Simulation summary

Q: What does PBEsol give for NbPd6Cu (Amm2, No. 38) (biaxially strained by +3% in the (010) plane, cell otherwise fixed)?
A: The theoretical bandgap energy is 0.00 eV.

Q: What does BEEF-vdW give for InBN2 (P-6m2) (on the lattice of GaBN2) (remark: doubtful: it relaxed to a cell whose proportions differ from the given one's by over 8%)?
A: The theoretical bandgap energy is 0.00 eV.

Task: estimate the r2SCAN+rVV10 result for ReTi2S2Se4 (P3m1, No. 156).
Answer: theoretical bandgap energy 0.00 eV

Task: estimate the GW (G₀W₀@r2SCAN) result for Rb2SBr4 (I4/mmm, No. 139) ([100]–[001] shear strain: +3%).
Answer: theoretical bandgap energy 4.36 eV

Task: estimate the GAM result for RbTlSc2Se4 (P-6m2).
Answer: theoretical bandgap energy 1.28 eV

Task: estimate the r2SCAN+D3(BJ) result for CI3F3Si (C2/m) (at 4.5 GPa).
Answer: theoretical bandgap energy 2.84 eV

Q: What does mBJ give for tetragonal TlSe (I4/mcm)?
A: The theoretical bandgap energy is 0.57 eV.
Experiment gives it a band gap of 0.74 eV (298 K).

Task: estimate the HSE06 result for K5PdAgO2 (P4/mmm, No. 123) (ε_[001] = -1%, uniaxial).
Answer: theoretical bandgap energy 1.00 eV

Q: What does HSE06+D3(BJ) give for C4H4P8 (P21/c, No. 14)?
A: The theoretical bandgap energy is 0.00 eV.

Task: estimate the HSE06@PBE result for CsAlF4 (P4/mbm) (on the lattice of RbAlF4).
Answer: theoretical bandgap energy 9.81 eV

Task: estimate the MS-B86bl result for ZrTaSn2Te8 (P2/m, No. 10).
Answer: theoretical bandgap energy 0.00 eV

Q: What does evGW0@r2SCAN give for Bi2SiN2O2 (P-3m1) (on the lattice of Bi2CN2O2)?
A: The theoretical bandgap energy is 1.23 eV.

Task: estimate the DD-PBE0 result for C14H14N4O4 (P-1, No. 2) (+4.5% (100) biaxial strain).
Answer: theoretical bandgap energy 5.00 eV

Q: What does PBEsol+DMFT give for Mo2In2C (P63/mmc, No. 194) (-1% (0001) biaxial strain)?
A: The theoretical bandgap energy is 0.00 eV.

Q: What does PBEsol give for Al3InP4S12Se4 (P1)?
A: The theoretical bandgap energy is 1.78 eV.

Task: estimate the HSE06 result for HfZr2VN4 (Cm) (-1.5% uniaxial strain along [100]).
Answer: theoretical bandgap energy 0.00 eV

Task: estimate the HSE06 result for YLuSi2 (Amm2, No. 38).
Answer: theoretical bandgap energy 0.00 eV

Q: What does r2SCAN+SOC give for AgInSn (C2/m, No. 12) (ε_[001] = -1%, uniaxial)?
A: The theoretical bandgap energy is 0.00 eV.

Q: What does HSE06 give for Zn2SiO4 (I-42d, No. 122) (at 5 gigapascals)?
A: The theoretical bandgap energy is 4.85 eV.
Experiment gives Zn2SiO4 (willemite, R-3) at ambient pressure a band gap of 5.4 eV.

Task: estimate the rVV10 result for C4Se6 (P21/c, No. 14) (at 4 gigapascals).
Answer: theoretical bandgap energy 0.87 eV

Q: What does HSE06 give for RuPd3Ir2Si3 (Cm, No. 8)?
A: The theoretical bandgap energy is 0.00 eV.

Q: What does PBEsol give for rhombohedral Bi (R-3m) (+2% biaxial strain in the (10-10) plane, other dimensions held)?
A: The theoretical bandgap energy is 0.00 eV.
In experiments on unstrained Bi (R-3m), the smallest direct gap is 0.01 eV (0 K, L-point gap of a semimetal, indirect band overlap).

Task: estimate the M05-2X result for SrSiF6 (R-3, No. 148).
Answer: theoretical bandgap energy 13.46 eV

Q: What does HISS give for AgInSe2 (R-3m, No. 166) (remark: doubtful)?
A: The theoretical bandgap energy is 0.62 eV.
When AgInSe2 (chalcopyrite, I-42d) is measured, the band gap is 1.2 eV (direct).

Task: estimate the WC result for Pb2TeS (P4/mmm, No. 123).
Answer: theoretical bandgap energy 0.00 eV

Task: estimate the PBEsol result for ZnPt4Ni2Pd2 (Imm2, No. 44).
Answer: theoretical bandgap energy 0.00 eV

Task: estimate the HSE06 result for BaCuSb (P63/mmc) (+1% biaxial strain in the (10-10) plane) (remark: doubtful: so small a gap may close between the k-points).
Answer: theoretical bandgap energy 0.07 eV

Task: estimate the HSE06 result for Zr2TiPt4Si4 (Immm, No. 71) (ε_[010] = +2.4%, uniaxial).
Answer: theoretical bandgap energy 0.00 eV

Task: estimate the MVS result for Au8Ag (I4/mmm, No. 139).
Answer: theoretical bandgap energy 0.00 eV

Q: What does HSE06+D3(BJ) give for C12H10Cl2HgN2O4 (P-1, No. 2)?
A: The theoretical bandgap energy is 3.41 eV.

Q: What does PBEsol+DMFT give for Au2Co2TeO6 (C2/m) (+3% biaxial strain in the (010) plane)?
A: The theoretical bandgap energy is 0.32 eV.

Task: estimate the r2SCAN+D4 result for C6H16ClN (P31c, No. 159) (at 2 gigapascals).
Answer: theoretical bandgap energy 6.71 eV